DFT results

formula, system, functional, remark, adsorption energy (negative if bound) [eV]
"pyridine adsorbed on bare diamond(100), with symmetric dimers (2×1)", "coverage 0.99 per nm², intact", ωB97M-V//r²SCAN+rVV10, the same calculation in r2SCAN+rVV10 missed its lab check, -6.32